We ran PBEsol on a neutral gallium monovacancy (site 3 of 3) in AlGa3O6 (space group R3) (cell size N_atoms = 40) and found that its M_tot per cell is 2.999 μ_B and its maximum atom-resolved spin moment is 0.379 μ_B. We ran PBEsol on a neutral cadmium monovacancy (next to 1 S and 3 Se) in Cd2HgS2Se (space group P3m1) (cell size N_atoms = 24) (remark: doubtful: the moment doesn't fit the electron count, so bands are partly filled on this k-mesh) and found that its M_tot per cell is 0.672 μ_B and its maximum atom-resolved spin moment is 0.075 μ_B. When a neutral interstitial fluorine atom in SSe4TeZn6 (space group P3m1) (cell size N_atoms = 36) is calculated with PBE+D3(BJ) (remark: doubtful: the moment doesn't fit the electron count, so bands are partly filled on this k-mesh), the M_tot per cell is 0.556 μ_B and the maximum atom-resolved spin moment is 0.139 μ_B. We ran vdW-DF-cx on C substituting for N in wurtzite AlN (space group P63mc) (under -0.5% of biaxial strain in the (0001) plane, 25% C) (remark: doubtful) and found that its M_tot per cell is 0.210 μ_B and its maximum atom-resolved spin moment is 0.174 μ_B. We ran LDA on a neutral calcium antisite on the antimony site in CaMn2Sb2 (space group P-3m1) (biaxial ε∥ = -2.4%, (0001) plane in the ordered lattice's basis, cell size 30 atoms) and found that its M_tot per cell is 0.135 μ_B and its maximum atom-resolved spin moment is 3.817 μ_B. When a neutral phosphorus monovacancy in sodium hexafluorophosphate (space group R-3) (cell size N_atoms = 32) is calculated with r²SCAN, the M_tot per cell is 5 μ_B and the maximum atom-resolved spin moment is 0.797 μ_B. We ran PBE+D3(BJ) on a neutral H interstitial in α-TiNBr (space group Pmmn) (24-atom cell) (remark: doubtful) and found that its M_tot per cell is 0.000 μ_B and its maximum atom-resolved spin moment is 0.000 μ_B. We ran PBEsol+D3(BJ) on a neutral silicon monovacancy in α-cristobalite silica (space group P41212) (cell size N_atoms = 24) and found that its M_tot per cell is 4 μ_B and its maximum atom-resolved spin moment is 0.764 μ_B. When manganese substituting for cobalt in cobalt chromite (space group I41/amd) (1/4 substitution) is calculated with r²SCAN, the M_tot per cell is 10 μ_B and the maximum atom-resolved spin moment is 4.371 μ_B. We ran PBE0 on P substituting for Si in Ge7Si (space group P3m1) (1 in 4) (remark: doubtful) and found that its M_tot per cell is 0.000 μ_B and its maximum atom-resolved spin moment is 0.000 μ_B. We ran PBEsol on a neutral aluminum monovacancy in wurtzite aluminum arsenide (cell size N_atoms = 72) (remark: doubtful) and found that its M_tot per cell is 0.250 μ_B and its maximum atom-resolved spin moment is 0.042 μ_B. When a neutral Ge vacancy (site 2 of 2) in GeSi2N4 (space group Pm) (28-atom cell) is calculated with LDA (remark: doubtful: the moment doesn't fit the electron count, so bands are partly filled on this k-mesh), the M_tot per cell is 3.811 μ_B and the maximum atom-resolved spin moment is 0.627 μ_B.